Calculated properties

Q: What does r2SCAN give for Cu2ZnGaTe4 (I-4)?
A: The mean density of states in a window of roughly ±0.2 eV centred on EF is 0.441 states/eV per atom.

Task: estimate the PBEsol result for BeZnTe2 (Pm) (Pm order with 50% unlike pairs).
Answer: E_form -0.36 eV per atom